Task: estimate the r2SCAN result for CaAsP2 (P-1).
Answer: calculated gap between filled and empty levels 0.028 eV

Q: What does HSE06 give for the Se_Br defect in Sr4BiTe2Br (I4/mmm) (1 in 4)?
A: The calculated gap between filled and empty levels is 0.000 eV.

Task: estimate the HSE06 result for the Cl_Se defect in ordered HgSe0.25Te0.75 (Pmn2_1) (1 in 4).
Answer: calculated gap between filled and empty levels 0.000 eV

Task: estimate the r2SCAN-L result for the V_As⁰ defect (site 6 of 6) in Ga7As6Sb (Cm) (42-atom cell).
Answer: calculated gap between filled and empty levels 0.000 eV

Task: estimate the r2SCAN result for the Cl_O defect (site 1 of 2) in LiBC2O4F2 (Cmcm) (1 in 16).
Answer: calculated gap between filled and empty levels 1.347 eV

Task: estimate the HSE06 result for the S_Te defect in ordered CdSe0.5Te0.5 (I-42d) (1 in 8).
Answer: calculated gap between filled and empty levels 1.439 eV

Task: estimate the DD-RSH-CAM result for the O_F defect in LiSrCuF6 (P312) (1 in 18).
Answer: calculated gap between filled and empty levels 7.455 eV, net spin moment of the cell 7 μB and largest spin moment on one atom 1.620 μB

Task: estimate the vdW-DF-cx result for the Se_O defect in BaB2PbO6 (R-3) (1 in 24).
Answer: calculated gap between filled and empty levels 1.502 eV

Task: estimate the DD-RSH-CAM result for the Bi_Ge defect (4-fold site) in ordered Sn0.5GeSi1.5N4 (R3m) (1 in 4).
Answer: calculated gap between filled and empty levels 0.440 eV, net spin moment of the cell 1 μB and largest spin moment on one atom 0.338 μB

Q: What does HSE06 give for the V_Ga⁰ defect (site 1 of 2) in ordered Ga0.75Al0.25P0.5Sb0.5 (Amm2) (32-atom cell)?
A: The calculated gap between filled and empty levels is 0.000 eV.

Task: estimate the GFN1-xTB (tight binding) result for the Pb_Si defect (site 8 of 10) in SnGeSi10 (Pmm2) (1 in 20).
Answer: calculated gap between filled and empty levels 0.000 eV

Q: What does GFN1-xTB (tight binding) give for Bi substituting for Si in SiGe (Pmmn) (1 in 16)?
A: The calculated gap between filled and empty levels is 0.000 eV.

Q: What does r2SCAN0 give for the Cd_i⁰ defect in ordered Cd0.125Zn0.875S0.875Se0.125 (Pm) (32-atom cell)?
A: The calculated gap between filled and empty levels is 1.607 eV.

Task: estimate the HSE06 result for N substituting for O (site 2 of 2) in Gd3YO6 (R-3) (8.33% N).
Answer: calculated gap between filled and empty levels 2.317 eV, net spin moment of the cell 43 μB and largest spin moment on one atom 6.947 μB

Q: What does LDA give for the Ag_Ga defect in gallium antimonide (GaSb) (3.7% Ag)?
A: The calculated gap between filled and empty levels is 0.000 eV.

Task: estimate the LDA result for the In_As⁰ defect (site 3 of 8) in ordered In0.625Al0.375As (Pm) (32-atom cell).
Answer: calculated gap between filled and empty levels 0.000 eV

Task: estimate the HSE06 result for the Au_In defect (site 2 of 2) in γ-indium monoselenide (R3m) (12.5% Au).
Answer: calculated gap between filled and empty levels 0.485 eV

Q: What does r2SCAN give for the In_Hg defect (site 3 of 4) in Hg6SeTe5 (P2) (1 in 12)?
A: The calculated gap between filled and empty levels is 0.000 eV.

Task: estimate the HSE06 result for the Te_As defect in Ga6N2P3As (P3m1) (1 in 4).
Answer: calculated gap between filled and empty levels 0.000 eV

Task: estimate the HSE06+D3(BJ) result for the Sn_Bi defect in SrBi2O4 (R-3m) (1 in 8).
Answer: calculated gap between filled and empty levels 0.000 eV

Q: What does DD-RSH-CAM give for the Al_Ta defect in M-type yttrium tantalate (1 in 4)?
A: The calculated gap between filled and empty levels is 3.963 eV, the net spin moment of the cell is 2 μB and the largest spin moment on one atom is 0.805 μB.

Task: estimate the r2SCAN result for the Si_P defect (site 3 of 3) in In2NP (Cm) (1 in 9).
Answer: calculated gap between filled and empty levels 0.000 eV

Q: What does DD-r2SCANH give for W substituting for Si in akimotoite (MgSiO3) (R-3) (1 in 8)?
A: The calculated gap between filled and empty levels is 3.518 eV, the net spin moment of the cell is 2 μB and the largest spin moment on one atom is 1.577 μB.

Q: What does DD-RSH-CAM give for the Pd_Te defect in β-tellurium trioxide (1 in 8)?
A: The calculated gap between filled and empty levels is 1.031 eV, the net spin moment of the cell is 2 μB and the largest spin moment on one atom is 0.283 μB.

Task: estimate the DSH result for the Cl_Se defect (site 2 of 3) in ordered In0.25Ga0.75Te0.25Se0.75 (P3m1) (1 in 12).
Answer: calculated gap between filled and empty levels 0.000 eV

Task: estimate the rev-vdW-DF2 result for BiSbTe (Pnma).
Answer: calculated gap between filled and empty levels 0.000 eV

Task: estimate the r2SCAN result for Au substituting for Hg (site 2 of 2) in CdHgTe2 (P3m1) (1 in 8).
Answer: calculated gap between filled and empty levels 0.000 eV

Q: What does r2SCAN0 give for the In_As⁰ defect (site 7 of 7) in ordered In0.875Al0.125P0.125As0.875 (Pmm2) (32-atom cell)?
A: The calculated gap between filled and empty levels is 0.000 eV.

Task: estimate the r2SCAN result for the Sn_As defect (site 1 of 6) in ordered In0.625Ga0.375As (Pmm2) (1 in 16).
Answer: calculated gap between filled and empty levels 0.000 eV

Task: estimate the BEEF-vdW result for the Pb_i⁰ defect in PbRuTeO6 (P312) (27-atom cell).
Answer: calculated gap between filled and empty levels 0.000 eV

Task: estimate the HSE06 result for the Al_In defect (site 5 of 5) in In5GaNAs5 (P1) (1 in 10).
Answer: calculated gap between filled and empty levels 0.042 eV

Task: estimate the r2SCAN0 result for Sb substituting for Sn in Zn2SnSe4 (I-42m) (1 in 5).
Answer: calculated gap between filled and empty levels 1.483 eV, net spin moment of the cell 1 μB and largest spin moment on one atom 0.157 μB